DFT results

tetragonal SrCu2SiS4 (P-42c), at 1.5 gigapascals / GGA-PBEsol (remark: doubtful) / average electron effective mass 0.28 m0
hexagonal AuSbO2 (P6_3/mmc) / r²SCAN / ρ 8.456 g/cm3 / average distance from each atom to its closest neighbor 2.099 Å / cell length a 3.614 Å / lattice parameter c 12.18 Å / mean Sb-site bond distance (CN = 6) 2.323 Å
trigonal SrNb2Se6 (P-31m) / LDA / theoretical direct gap E_g,dir 0.673 eV
trigonal PbBiPO6 (P312), fixed BaBiPO6 cell / LMBJ / theoretical direct gap E_g,dir 2.671 eV
tetragonal Fe6InGe (P4/mmm), +4.5% shear deformation between [110] and [001] / HSE (remark: doubtful: it relaxed to a cell whose proportions differ from the given one's by over 8%) / theoretical band gap 0.00 eV
trigonal Nb2SSeTe2 (P3m1), P3m1-type order, 4% pairs of dissimilar atoms / rev-vdW-DF2 / V/N 23.7 A^3/atom
Mg4NiRhPt2Sb4 (I222) / PET-OMat-S (machine-learned potential) (remark: without LO-TO splitting) / maximum zone-center phonon frequency (no LO-TO splitting) 266 cm^-1
Fe3Pd (Cmmm) / GGA-PBEsol / ρ 9.252 g/cm3 / average distance from each atom to its closest neighbor 2.445 Å / cell length a 2.960 Å / b-axis lattice constant 4.135 Å / lattice parameter c 8.036 Å / mean Pd-site bond distance (CN = 8) 2.561 Å
orthorhombic Tl2O2ClBr (Pmm2) / r2SCAN+D3(BJ) (remark: doubtful) / harmonic mean of the directional hole effective masses 1.670 m0
YPd2Ge2 (I4/mmm) / PET-MAD-S 1.6 (machine-learned potential) / V/N 18.1 A^3/atom
X2-Sc2SiO5 / r²SCAN / theoretical direct gap E_g,dir 5.058 eV
orthorhombic Ni2BiSbO8 (Imm2) / mBEEF / density of electronic states g(E) within roughly 0.4 eV on either side of the Fermi level 0.107 states/eV per atom / spin polarization near the Fermi level 96.12 % / maximum site-projected spin moment 1.059 μB
fcc Ar (Fm-3m) / rVV10 / median energy of optical transitions 14.53 eV
rhombohedral Y3Sc3B2N8 (R3m) / r²SCAN / heat of formation -1.00 eV atom⁻¹
monoclinic Sr2TiNbO6 (C2/m) / GGA-PBEsol / heat of formation -3.12 eV atom⁻¹
monoclinic Cu2SiSe3 (P2_1/c) / GGA-PBEsol / theoretical direct gap E_g,dir 0.804 eV
triclinic C18H12Br4 (P-1), at 2 gigapascals / r2SCAN+D4 / V/N 11.2 A^3/atom
trigonal In4B2N3As3 (P3m1) / HSE / density of electronic states g(E) within roughly 0.4 eV on either side of the Fermi level 0.170 states/eV per atom
cubic MnPtPdSi (F-43m), at 4 gigapascals / GGA-PBEsol / V/N 13.7 A^3/atom
LiNbO3-type ZnGeO3, under biaxial strain of -2.4% in the (11-20) plane / PET-OMat-S (machine-learned potential) / V/N 9.6 A^3/atom
triclinic BaSrCuAsO (P-1) / GGA-PBEsol / transverse acoustic velocity v_T in polycrystalline form 2.364 km s⁻¹ / Debye temperature from elastic constants 278.5 K
rhombohedral K2MnGeF6 (R-3), under biaxial strain of -2% in the (0001) plane / HSE / cell length a 5.987 Å / lattice parameter c 15.10 Å / ρ 3.398 g/cm3 / average distance from each atom to its closest neighbor 2.233 Å / minimum first-shell distance around F 2.107 Å / longest F–X distance (X = first-shell neighbor) 2.214 Å
C6H9N3S2 (P21), +2.4% biaxial strain in the (001) plane, other dimensions held / HSE12 / average electron effective mass 2.48 m0
triclinic C8H5ClP4 (P-1) / HSE06+D3(BJ) / theoretical direct gap E_g,dir 2.060 eV
trigonal SnPtS4 (P-3m1) / rev-vdW-DF2 / V/N 20.5 A^3/atom
tetragonal WIrCu (I4mm) / r2SCAN+rVV10 / density of electronic states g(E) within roughly 0.2 eV on either side of the Fermi level 0.600 states/eV per atom / avg. Fermi velocity v_F 2.997 10⁵ m/s
monoclinic NaNiO2, under biaxial strain of +0.75% in the (001) plane / LDA+U / magnetization M 0.25 μ_B/atom
Li2HgGeS2Se2 (Fmm2), +1% biaxial strain in the (001) plane / r²SCAN / average electron effective mass 0.19 m0
tetragonal Ti2CrN3 (I4/mmm), under biaxial strain of -2.25% in the (001) plane / PBEsol+DMFT / largest paramagnetic-state d-shell local moment at long times 1.501 μB / highest instantaneous on-site magnetic moment of the d electrons 2.203 μB
monoclinic ZrScRu7 (Cm) / SevenNet-l3i5 (machine-learned potential) / heat of formation -0.17 eV atom⁻¹
hexagonal WSe2 (P-6m2) / GFN1-xTB (tight binding) (remark: doubtful: it relaxed to a cell whose proportions differ from the given one's by over 8%) / theoretical band gap 1.43 eV [experiment: WSe2 (2H): band gap = 1.2 eV (indirect, bulk, approximate)]
La8Sb3As2S3 (C2/m), -1% uniaxial strain along [001] / GGA-PBEsol / theoretical band gap 0.00 eV